{"compound": "Sc3HfBi4", "space_group": "Cmmm", "method": "r2SCAN+rVV10", "C44 [GPa]": 27.1, "C55 [GPa]": 72.9, "C66 [GPa]": 27.1}
{"compound": "LuBr2Cl", "space_group": "No. 5", "method": "r2SCAN+rVV10", "calculated bandgap energy [eV]": 4.45}
{"compound": "BaBi", "space_group": "C2/m", "method": "r2SCAN+rVV10", "resistivity × MFP, worst axis [×10⁻¹⁶ Ω m²]": 317}
{"compound": "Ce6US12 (cerium uranium sulfide)", "space_group": "No. 148", "method": "r2SCAN+rVV10", "calculated SOC-corrected band gap [eV]": 0.00}